Task: estimate the TASK on r2SCAN geometries result for Br-doped In2O3 (Ia-3, 9.5×10²⁰ cm⁻³, 2.08% of O sites substituted) (periodic dopants in charge state q = 0, undoped lattice parameters from r2SCAN, w/o SOC) (remark: not checked against measurements).
Answer: calculated average energy of the dopant-induced band in the gap above E_v 0.12 eV, calculated in-gap impurity band minimum (energy above the VBM) 0.08 eV, calculated energy above the VBM of the top of the impurity band in the bandgap 0.14 eV, electron filling of the in-gap dopant band 100 %, dopant (Br) contribution to the in-gap defect band 9 % and fraction of the in-gap impurity band localized on the nearest neighbors of Br 2 %

Q: What does LAK on r2SCAN geometries give for Si:O (Fd-3m, [O] = 3.9×10²⁰ cm⁻³, 0.781% of Si sites) (neutral dopants in a periodic supercell, undoped r2SCAN lattice parameters, C_2v site symmetry, without SOC) (remark: not checked against measurements)?
A: The calculated average energy of the dopant-induced band in the gap above E_v is 0.80 eV, the calculated in-gap impurity band minimum (energy above the VBM) is 0.70 eV, the calculated energy above the VBM of the top of the impurity band in the bandgap is 0.99 eV, the electron filling of the in-gap dopant band is 0.0 %, the dopant (O) contribution to the in-gap defect band is 2 % and the fraction of the in-gap impurity band localized on the nearest neighbors of O is 50 %.

Q: What does TASK on r2SCAN geometries give for SiGe:S (F-43m, [S] = 1.5×10²¹ cm⁻³, 6.25% of the Si sublattice) (chemically ordered alloy, ordered neutral dopants, lattice constants fixed at pristine r2SCAN values, dopant site symmetry -43m, SOC neglected) (remark: not checked against measurements; another form is close in energy, and other methods may prefer it; its carriers are neither clearly free nor bound)?
A: The calculated average energy of the dopant-induced band in the gap above E_v is 1.04 eV, the calculated in-gap impurity band minimum (energy above the VBM) is 0.51 eV, the calculated energy above the VBM of the top of the impurity band in the bandgap is 1.24 eV, the electron filling of the in-gap dopant band is 98 %, the dopant (S) contribution to the in-gap defect band is 14 % and the fraction of the in-gap impurity band localized on the nearest neighbors of S is 44 %.

Task: estimate the LAK on r2SCAN geometries result for Pmc21 MgZnO2 doped with 1.3×10^21 cm^-3 Ta on Zn sites (6.25% substitution) (ordered alloy, periodic neutral dopants, undoped r2SCAN lattice parameters, site sym. m, w/o SOC) (remark: not checked against measurements; another form is close in energy, and other methods may prefer it; its carriers are neither clearly free nor bound).
Answer: calculated average energy of the dopant-induced band in the gap above E_v 2.56 eV, calculated in-gap impurity band minimum (energy above the VBM) 2.23 eV, calculated energy above the VBM of the top of the impurity band in the bandgap 2.63 eV, electron filling of the in-gap dopant band 100 %, dopant (Ta) contribution to the in-gap defect band 4 % and fraction of the in-gap impurity band localized on the nearest neighbors of Ta 2 %

Task: estimate the HSE06 on r2SCAN+rVV10 geometries result for Mo-site-doped 2H-MoSe2 (P63/mmc) with an atomic ratio Ru/(Mo + Ru) of 4.17% (6.7×10²⁰ cm⁻³) (bulk layered crystal, periodic neutral dopants, undoped r2SCAN+rVV10 lattice, site symmetry mm2, no SOC) (remark: not checked against measurements; another form is close in energy, and other methods may prefer it; the valence band edge is ill-defined).
Answer: calculated average energy of the dopant-induced band in the gap above E_v 0.27 eV, calculated in-gap impurity band minimum (energy above the VBM) 0.19 eV, calculated energy above the VBM of the top of the impurity band in the bandgap 0.33 eV, electron filling of the in-gap dopant band 100 %, dopant (Ru) contribution to the in-gap defect band 14 % and fraction of the in-gap impurity band localized on the nearest neighbors of Ru 12 %

Q: What does TASK on r2SCAN geometries give for Bi-substituted AlN (P63mc, N-site dopant fraction 2.78%, dopant concentration 1.3×10²¹ cm⁻³) (periodic dopants in charge state q = 0, undoped lattice parameters from r2SCAN, w/o SOC) (remark: not checked against measurements)?
A: The calculated average energy of the dopant-induced band in the gap above E_v is 2.06 eV, the calculated in-gap impurity band minimum (energy above the VBM) is 1.81 eV, the calculated energy above the VBM of the top of the impurity band in the bandgap is 2.46 eV, the electron filling of the in-gap dopant band is 100 %, the dopant (Bi) contribution to the in-gap defect band is 46 % and the fraction of the in-gap impurity band localized on the nearest neighbors of Bi is 13 %.